DFT results

| formula | space group | case | observed | functional | result |
|---|---|---|---|---|---|
| trigonal ordered Mo$_{0.5}$W$_{0.5}$S$_2$ | P$\bar{3}$m1 | - | - | PBE+D3(BJ) | lattice constant a 3.151 Å; lattice constant c 24.20 Å |
| cubic Cr$_3$Si | Pm$\bar{3}$n | vanadium atom occupying a Cr lattice site, 1 in 24 | - | PBEsol | lattice constant a 4.471 Å; mean distance from the doped site to its 14 nearest neighbours 2.606 Å; change in volume per atom 0.439 % |
| trigonal ordered Si$_{0.125}$Ge$_{0.875}$ | P3m1 | - | - | PBEsol | lattice constant a 3.991 Å; lattice constant c 13.06 Å |
| alpha-GaN | - | - | a = 3.18, c = 5.17 Å (hexagonal, 300 K) | PBEsol | lattice constant a 3.183 Å; lattice constant c 5.186 Å |
| MoAs2 | I4/mmm | - | - | PBEsol | lattice constant a 3.353 Å; lattice constant c 8.408 Å; density 8.636 g/cm³; mean distance to the nearest neighbour 2.736 Å; shortest distance between two atoms 2.736 Å |
| GaAlBAs3 | P3m1 | Zn substituting for Ga, 1 in 9 | - | r2SCAN | lattice constant a 3.794 Å; lattice constant c 9.500 Å; mean distance from the doped site to its 4 nearest neighbours 2.384 Å; change in volume per atom -0.326 % |
| tetragonal MoCo$_2$ | I4$_1$/amd | under -1.2% of biaxial strain in the (001) plane | - | PBEsol | lattice constant a 4.572 Å; lattice constant c 6.586 Å |
| HfZr3O8 | Pmm2 | - | - | r2SCAN | lattice constant a 3.593 Å; lattice constant b 7.184 Å; lattice constant c 5.212 Å |